First-principles data

organosilicate glass (SiCOH) with CH3/Si = 1/3 (Si30C10O55H30 model), reaction Si-CH3 + H2S → Si-SH + CH4 of one molecule with one Si-CH3 bond, at a typical Si–C linkage of 1.84 Å, target Si bonded to 3 O and 1 C, leaving C to 3 H and 1 Si, with Si–C–X angles of 110°, 111° and 111°; r2SCAN+rVV10 (remark: barely checked against measurements; the glass is a bond-switching model; probably about 0.2 eV too low, to judge by coupled cluster on molecules; the saddle has a second imaginary mode); ΔE‡ (relative to the separated gas molecule and glass) 2.46 eV; ETS − E(lowest state of the molecule beside the bond) 2.82 eV
(0001) face of β-Si3N4 carrying 6.0 Si–H and 6.0 NH per nm², etch step (*N)2(*NH)SiH + HCl(g) → (*N)2(*NH)SiCl + H2(g) (HCl replacing H), in-plane cell area of 1.50 nm²; r2SCAN+rVV10; newly formed Si–Cl bond distance in the product state 2.09 Å
m-HfO2(001) on a-SiO2, O atom (bonded to 1 Si at 1.58 Å and 1 Hf at 2.03 Å with an angle of 114°; 3.2 Å from the defect's centre; 0.3 Å into the amorphous SiO2 from the interface) at an O vacancy with 2 Al in place of 2 Hf beside it (charge 0; 1.3 Å into the monoclinic HfO2 from the interface) in a stack; r2SCAN ΔSCF on HSE06 geometries (remark: atoms' shifts narrowly missed their lab check; one small model of the interface); EB(O 1s, with defect) − EB(O 1s, same atom without defect) -0.66 eV
Ru(CO)5 adsorbed on Ru(0001) already carrying 7.5 H adatoms per square nanometre, A = 1.59 nm²; rev-vdW-DF2 (remark: a ligand is bound by another atom than usual; it may split as it lands); sum of net atomic Bader charges over the adsorbate -1.33 e; work-function difference between the surface with and without the adsorbate 0.24 eV